In$_4$Al$_2$PSb$_5$ [P3m1, No. 156] was studied in revTPSS, where its E$_{form}$ equals 0.0 eV per atom.

Be$_3$Cd$_2$Zn$_2$Te$_7$ [R3m, No. 160] was studied in r2SCAN, where its E$_{form}$ equals -0.5 eV per atom.

Within LDA, Zr$_2$NS [P6$_3$/mmc, No. 194] is found to have an E$_{form}$ of -2.0 eV per atom.

Within LDA, Ca$_3$SbCl$_3$ [Pm-3m, No. 221] (remark: doubtful: it includes the strain energy of another functional's geometry) is found to have an E$_{form}$ of -2.0 eV per atom.